Compound & Symmetry & Case & Theory & Remark & Result \\
\hline
Mg and V co-doped wurtzite AlN (4.17% and 2.08% of cation sites, respectively) & - & stress-free, one quasi-random Al45Mg2VN48 cell, single domain & r²SCAN & not checked against measurements & elastic stiffness constant C$_{11}$ 390 GPa; elastic stiffness constant C$_{12}$ 136 GPa; elastic stiffness constant C$_{13}$ 107 GPa; elastic stiffness constant C$_{33}$ 359 GPa; elastic stiffness constant C$_{44}$ 118 GPa \\
gas-phase dissociation GeHMe2 → GeHMe + CH3 & - & - & B2GP-PLYP-D3(BJ)//ωB97X-D3(BJ) & not checked against measurements & D_0 2.12 eV \\
3C-SiC & - & V$_{\mathrm{C}}$-V$_{\mathrm{Si}}$ complex, 3C polytype, charge -1, spin 1/2, about Cs symmetry, nucleus: C with 3 Si at 1.79 to 1.80 Å, 3.3 Å from the atom with the most spin, mean of 2 alike & PBEsol on HSE06 geometries & - & carbon-13 contact hyperfine coupling 33.1 MHz; anisotropic ¹³C HFC A$_{aniso}$ (A∥ = A$_{iso}$ + 2A_aniso) 12.9 MHz; Voronoi spin population of the atom 0.153 electrons \\
saddle-point configuration for an inward C hop at the (Al,Ni)-terminated NiAl(110) surface & - & 1.4 C atoms/nm², between its most stable site up to 2.15 Å deep and that 2.15 to 4.3 Å deep & rev-vdW-DF2 & a whole plane shifted sideways, so it may depend on the slab's size & C vib. freq. (fixed host, lower of 2 modes ⊥ to path) 633 cm⁻¹; C vibrational frequency (higher of two transverse modes, frozen lattice) 648 cm⁻¹ \\
single Cr atom on S-deficient freestanding monolayer 1T-HfS$_2$, with a closest pair of S atoms removed from the top and bottom surfaces & - & where it lands, in a periodic sheet of 46 atoms & HSE06+rVV10 on r2SCAN+rVV10 geometries & - & absolute HOMO level on the vacuum scale, atom side -4.88 eV; LUMO energy relative to the vacuum level on the atom's side -4.59 eV \\
elementary step MoN(CO)* + * → MoN* + CO* on Mo(110) & - & - & harmonic transition-state theory on optB88-vdW//rev-vdW-DF2 & the same calculation in rev-vdW-DF2 missed its lab check on barriers; the saddle is mainly another motion than the bond's breaking & log10 of the forward rate constant in s⁻¹ at 200 °C 7.1; log10 of the forward rate constant in s⁻¹ at 300 °C 8.1; log10 of the forward rate constant in s⁻¹ at 400 °C 8.7; common logarithm of the rate constant of the back reaction in s⁻¹ per site, at 300 °C and unit coverages 12.6 \\
the gas-phase dissociation Ta(NEtMe)3⁺ → Ta(NEtMe)2⁺ (rearranged) + NEtMe & - & - & ωB97M-V//ωB97X-D3(BJ) & not checked against measurements; a ground state's spin is unsure & dissociation energy (T = 0 K) 4.35 eV \\
alpha-Al$_2$O$_3$ & - & O$_{\mathrm{i}}$, charge +2, spin 1, about C1 symmetry, nucleus: Al with 6 O at 1.77 to 1.94 Å, 1.87 Å from the atom with the most spin & PBEsol on HSE06 geometries & a lower, rearranged state exists; the ground state is unsure; the isotropic part lacks core polarization & ²⁷Al isotropic hyperfine coupling constant -5.53 MHz; b(²⁷Al) = (A$_∥$ − A$_{iso}$)/2 1.69 MHz \\
a-InGaZnO$_4$ & - & Zn atom (neighbours O at 1.98, 1.99 and 2.00 Å; H at 1.60 Å; nearest metal Zn at 2.75 Å; 1.6 Å from the defect) at an O vacancy holding one H (charge -1; as H on metal; the missing O was bonded to 1 Ga and 3 Zn; nearest metals Zn at 1.8 Å, Zn at 1.9 Å, Zn at 2.0 Å, Ga at 3.0 Å and In at 3.3 Å) & LAK on r2SCAN geometries & such values missed their lab check; a learned potential made the glass; it may ionize in a larger cell; metals trap two of the electrons, and in HSE06 such forms are almost never as stable as charge +1 & ⁶⁷Zn C_Q -19.4 MHz; EFG tensor asymmetry 0.38 \\
diffusion of the pair of substitutional S and a vacancy on Rh sites along the Σ3 (111)[1-10] symmetric tilt grain boundary in CsCl-type RhAl & - & - & r²SCAN & not checked against measurements; a path might leave an antisite behind & migration energy along [1$\bar{1}$0] 1.82 eV; migration energy along [11$\bar{2}$] 1.82 eV; lowest-direction migration energy relative to bulk -1.66 eV; migration barrier in the easiest direction minus the bulk's, plus the segregation energy -3.73 eV \\
In_5 on graphene & - & lowest form found, unreacted with the surface & r2SCAN+rVV10 & this method missed its lab check & energy gain per atom on clustering of isolated adatoms (positive if clustering is favorable) 0.69 eV; reaction energy for cluster(N) → cluster(N−1) + isolated adatom, all adsorbed 1.05 eV; mean adsorption energy per atom relative to free atoms (positive = exothermic) 1.56 eV; fragmentation energy into adsorbed clusters of 3 and 2 atoms 1.92 eV \\
GaF$_3$(01$\bar{1}$2) at its fivefold site & - & top Ga atom (originally bonded to 5 F) carrying 2 NH3, 2.01 nm² cell & r2SCAN+rVV10 & a state may be metastable & Ga Bader charge 2.10 e; sum of the Bader charges of the ligands 0.36 e; displacement of the Ga atom toward the vacuum 0.28 angstrom; d$_{min}$(Ga–surface) 1.87 angstrom; no. of Ga-surface bonds left 4 \\
model Ru native oxide: disordered RuO$_2$ overlayer on Ru(0001), 3.8 OH per nm² & - & reaction Ru(tmm)(CO)3 → Ru(tmm)(CO)2* + CO (Ru(tmm)(CO)3 = tricarbonyl(trimethylenemethane)ruthenium) at a full inhibitor layer of aniline (bound by aniline + OH* → C6H6N* + H2O; 3.8 per nm²), 1.57 nm² cell, gas at 10 Pa & transition-state theory on r2SCAN+rVV10 & not checked against measurements; from a constrained structure, not a true saddle; one patch of a glass that a learned potential made; with estimated vibrations & log10 of the attempt frequency for reaction from the adsorbed state in s⁻¹ at 250 °C 12.4; base-10 logarithm of the unimolecular rate constant from the adsorbed state in s⁻¹ at 250 °C -22.2 \\
the gas-phase abstraction Pt(MeCp)(CH3)3 + H → Pt(cyclo[C(CH2)CHCHCHCH])(CH3)3 + H2 & - & - & r2SCAN-D4//ωB97X-D3(BJ) & the same calculation in ωB97M-V missed its lab check on transition metals' reaction enthalpies & reaction enthalpy ΔH$_r$ (298 K) -68.0 kJ/mol \\
second saddle point along the reaction path for Si–O bond rupture by H$_3$PO$_4$ in water-solvated SiF$_3$-OSi(OH)$_2$F (cluster model for SiO$_2$) & - & 3 further explicit waters, etchant at 1 mol/L, associative path; at this point: Si-O forms & ωB97M-V/SMD//B3LYP-D4 & - & Wiberg bond index of the Si–O bond to the leaving group 0.61; intrinsic atomic orbital (IAO) charge on the Si center 2.02 e; partial charge on the leaving oxygen from intrinsic atomic orbital analysis -1.03 e; forming-bond Si–O Wiberg index 0.06 \\
ZrO$_2$:Ti (Pca2₁, Ti on 6.25% of cation sites) & - & (001) film at -3% biaxial strain, one quasi-random Zr30Ti2O64 cell, single domain, axis 1 the long one and 3 along the polarization as counted from fluorite & r²SCAN & not checked against measurements; functionals disagree widely & d$_{33}$,f along the film normal -0.86 pm/V \\
first transition state in the aqueous cleavage of the Si-H bond of SiH-H on an edge of a ten-atom cage cut from silicon and capped with H, as on a (100) face (a cluster model of silicon) by HF & - & 3 further explicit waters, etchant at 1 mol/L, associative path; at this point: Si-F forms and 2 H transfers & B3LYP-D4/C-PCM & - & internuclear distance of the scissile Si–H bond to the leaving group 1.490 angstrom; unsigned wavenumber of the imaginary mode 447 cm⁻¹; incipient Si–F bond length 1.920 angstrom; angle θ between the incipient bond and the bond to the leaving group (LG) 86 degrees \\
Mo$_8$P$_5$ & Pm & - & r2SCAN+rVV10//rev-vdW-DF2 & not checked against measurements & formation enthalpy (from solid Mo and black phosphorus) -0.53 eV/atom \\
interstitial Hg in amorphous Pd$_{78}$Cu$_6$Si$_{16}$ & - & relaxed from the largest voids, mean over sites & RPBE on r2SCAN geometries & not checked against measurements; a learned potential made the glass & solution energy with respect to elemental bulk Hg 0.76 eV; E$_{sol}$ at the saddle point of the easiest hop, referenced to bulk Hg 1.42 eV \\
amorphous SiO$_2$ surface at a coverage of 4.1 Si-CH$_3$ groups per nm² & - & C atom (bonded to H, O and 2 C) of intact adsorbed AlMe2(OiPr), coverage 0.69 per nm² & r2SCAN ΔSCF on r2SCAN+rVV10 geometries & not checked against measurements; one small patch, and a learned potential made the glass & C 1s binding energy shift relative to C bonded to H, O and 2 C in gas-phase AlMe2(OiPr) -0.16 eV; initial-state part of the C 1s shift (relative to C bonded to H, O and 2 C in gaseous AlMe2(OiPr)) 0.71 eV; final-state (screening) part of the C 1s shift (relative to C bonded to H, O and 2 C in gaseous AlMe2(OiPr)) -0.87 eV \\
reaction Ir(MeCp)(chd)* → Ir(cyclo[C(CH2)CHCHCHCH])(chd)* + H* on Ir(111) precovered with 7.4 O per nm² & - & 1.61 nm² cell, chd: 1,3-cyclohexadiene & RPBE//rev-vdW-DF2 & the barrier may be too high, as the path starts above the reactants' lowest state; any barrier to entering the layer is left out & apparent activation energy relative to the gas-phase reactant 1.75 eV \\
a-InGaZnO (In:Ga:Zn = 5:1:3) & - & O atom (bonded to 1 In, 1 Ga and 2 Zn; 3.08 Å from the defect) at an O vacancy holding one H (charge -1; as H on metal; the missing O was bonded to 1 Ga and 2 Zn; nearest metals Zn at 2.0 Å, Zn at 2.0 Å, Ga at 2.1 Å, In at 2.6 Å and Ga at 3.3 Å) & LAK on r2SCAN geometries & such values missed their lab check; a learned potential made the glass; metals trap two of the electrons, and in HSE06 such forms are almost never as stable as charge +1 & NQCC C_Q for ¹⁷O -4.37 MHz \\
first saddle point along the path for aqueous-phase Si–N cleavage by HF$_2$⁻ in a Si(OH)$_2$F–NHSiH$_3$ cluster representing silicon nitride & - & 3 further explicit waters, etchant at 1 mol/L, associative path; at this point: Si-F forms and H transfer & B3LYP-D4/C-PCM & - & internuclear distance of the scissile Si–N bond to the leaving group 1.704 angstrom; unsigned wavenumber of the imaginary mode 145 cm⁻¹; incipient Si–F bond length 2.361 angstrom; angle θ between the incipient bond and the bond to the leaving group (LG) 78 degrees \\
the gas-phase dissociative ionization e⁻ + AlMe2(iPr) → AlMe(iPr)⁺ + CH3 + 2 e⁻ & - & - & PBE0-D3(BJ)//ωB97X-D3(BJ) & not checked against measurements & thermodynamic threshold energy at 0 K 9.44 eV \\
hydrolytic cleavage of the silicon–carbon bond of the low-k organosilicate model compound Si(OSiH$_3$)(OH)$_2$-CH$_3$ by H$_3$O⁺ in aqueous acid & - & 3 further explicit waters, etchant at 1 mol/L, an alternative to the lowest path found, direct path with no adduct & ωB97M-V/C-PCM//B3LYP-D4 & this method missed its lab check; probably too high, as the hydronium must stay beside the bond & Gibbs free energy barrier at 25 °C (largest rise from the reactants or any preceding minimum) 189.7 kJ/mol \\
zincblende GaP & F$\bar{4}$3m & Mo$_{\mathrm{Ga}}$ & r²SCAN & - & QTAIM charge of the Mo atom with the defect in the +1 charge state 1.07 e; QTAIM charge of the Mo atom with the defect in the 0 charge state 0.94 e; QTAIM charge of the Mo atom with the defect in the -1 charge state 0.80 e \\
N-substituted 4H-SiC (P63mc, 2.08% of C atoms replaced, dopant density 1.0×10²¹ cm⁻³) & - & periodic array of neutral dopants, site beside 4 Si (quasi-cubic), at the undoped r2SCAN lattice, site symmetry 3m & r²SCAN & not checked against measurements; another form is close in energy, and other methods may prefer it & average first-shell distance around nitrogen 1.914 angstrom; min. NN distance of N 1.913 angstrom; longest bond length around N 1.914 angstrom; magnitude of the N off-centring from the lattice site 0.00 angstrom; mean undoped-host bond length at the substitution site 1.887 angstrom; mean stress-free linear lattice strain -0.069 % \\
atomic H adsorbed on GaAs(100)-(2×2), ending in As dimers with one H each & - & coverage 0.78 per nm², reacted: H2 (with H from the surface, unbound) & HSE06-D3//r2SCAN+rVV10 & not checked against measurements; other products may be lower & reactive adsorption energy relative to the gas-phase molecule (negative = exothermic) -1.48 eV \\
amorphous In-Ga oxide (In:Ga = 3:1) & - & random O atom, defect-free & r2SCAN with half a core hole & such values missed their lab check; a learned potential made the glass & arithmetic mean of the oxygen K-edge onsets of 32 sites (defined at 0.25 Mb, 1 eV spectral broadening, energy axis calibrated with the measured ZnO peak) 531.80 eV; onset energy E$_{onset}$ of the O K absorption edge at 0.25 Mb (smallest of 32 site values, 1 eV broadening, calibrated against the measured ZnO peak) 530.93 eV; O K-edge onset (σ = 0.25 Mb, 1 eV broadening, calibrated to expt. ZnO peak, max. of 32 sites) 532.60 eV; 1σ(E$_{onset}$) for O K-edge absorption over 32 sites 0.44 eV; photon energy at which the O K-edge cross-section first reaches 0.25 Mb, averaged over the 8 sites bonded to 2 In and 1 Ga (1 eV broadening, calibrated to the measured ZnO peak) 531.68 eV; O K-edge XAS leading-edge position at a cross section of 0.25 Mb, averaged across the 6 absorbing atoms each bonded to 3 In, with 1 eV broadening and energies calibrated to the measured ZnO peak 531.31 eV \\
a Ge dangling bond (backed by three O) with added F near the interface of nitrided GeO2 on Ge(001) & - & 5.1 Å into the amorphous GeO2 from interface 1 & r²SCAN & one site in one model; the site was built around H, so may be tight; a lower structure may be missing; not checked against measurements & fluorine binding energy (positive when bound, relative to the free atom) for a charge-conserving reaction at q = 0 5.38 eV; F binding energy with respect to the isolated atom, Fermi energy at the conduction-band edge of Ge (positive if binding is favourable) 5.27 eV \\
ordered Sc$_{0.125}$Al$_{0.875}$N & Cm & Cr$_{\mathrm{Sc}}$, an ordered alloy & HSE06 & this method missed its lab check on levels & spectral width of the emission at T = 300 K (h⁺ capture, initial q = 0) 0.66 eV \\
clean Cu(111) & - & C atom (bonded to 3 H and N; one of 6 alike) of intact adsorbed HfCp(NMe2)3, coverage 0.67 per nm² & r2SCAN ΔSCF on r2SCAN+rVV10 geometries & its lab check passed, but had no case like this & C 1s BE (vs. E$_F$, one-point calibration to experiment) 285.63 eV \\